Simulation summary

Calculations on the (120) surface of RbVO3 (Pbcm) (ending in 2 O over O, from the bulk band edges) with r2SCAN yield an electron affinity of 4.05 eV.